{"formula": "monoclinic ZrO2", "sg": "P21/c", "case": "In on Zr's site, charge -1", "xc": "PBEsol", "distance from In to O (the 7th nearest O) [Å]": 2.37, "stretching force constant between In and O (the 7th nearest O) [eV/Å²]": 0.2}
{"formula": "α-beryllium oxide", "case": "In_Be, q = +1", "xc": "r2SCAN", "distance from In to O (the 3 nearest O) [Å]": 1.97, "stretching force constant between In and O (the 3 nearest O) [eV/Å²]": 18.8, "distance from In to O (the 4th nearest O) [Å]": 1.98, "stretching force constant between In and O (the 4th nearest O) [eV/Å²]": 17.1}